crystal; space group; functional; calculated min. direct gap [eV]
Zn6CdSnSe8; #111; HSE12s; 1.796